{"compound": "TiTcO4", "space_group": "P-421m, no. 113", "method": "r²SCAN+U", "rigidity modulus [GPa]": 104, "elastic modulus [GPa]": 274}
{"compound": "Ta2NiO4Se2", "space_group": "C2/m", "method": "r²SCAN+rVV10", "crystallographic density D_x [g/cc]": 7.17, "E_compound − E_competing phases [meV atom⁻¹]": 77, "cohesive energy E_c [eV/atom]": 6.37, "density of states at the Fermi energy [per eV per atom]": 0.15}
{"compound": "Mn2Pt2Al", "space_group": "I4/mmm, no. 139", "method": "r2SCAN meta-GGA", "mean atomic volume [A^3/atom]": 14.7}
{"compound": "BaTiIrO6", "space_group": "P312", "method": "r2SCAN meta-GGA", "remark": "the magnetic order is undecided", "magnetic moment per atom [μ_B/atom]": 0.00}
{"compound": "BaLaCoRuO6", "space_group": "R3, no. 146", "method": "r²SCAN+U", "mean atomic volume [A^3/atom]": 12.7}
{"compound": "CsBeVS3", "space_group": "P21/m, no. 11", "method": "HSE06 hybrid DFT", "computed E_g^dir [eV]": 2.15, "crystallographic density D_x [g/cc]": 3.51}
{"compound": "LiCa2Mn2P3", "space_group": "Cmcm, no. 63", "method": "r2SCAN meta-GGA", "incompressibility [GPa]": 55}
{"compound": "CaAuBi", "space_group": "P63/mmc, no. 194", "method": "r²SCAN+rVV10", "crystallographic density D_x [g/cc]": 9.24, "E_compound − E_competing phases [meV atom⁻¹]": 89, "cohesive energy E_c [eV/atom]": 3.56, "density of states at the Fermi energy [per eV per atom]": 0.06}
{"compound": "(201)-oriented NaCdBi surface", "space_group": "Pnma, no. 62", "method": "r²SCAN+rVV10", "work function Φ [eV]": 3.50}
{"compound": "IrZn2Sb", "space_group": "Cmc21", "method": "r²SCAN+rVV10", "crystallographic density D_x [g/cc]": 10.74, "cohesive energy E_c [eV/atom]": 3.70, "density of states at the Fermi energy [per eV per atom]": 0.327}
{"compound": "WNiCu2", "space_group": "Pm", "method": "r2SCAN meta-GGA", "magnetic moment per atom [μ_B/atom]": 0.00}
{"compound": "Ba2NiPdO5", "space_group": "P1", "method": "r²SCAN+U", "mean atomic volume [A^3/atom]": 16.0}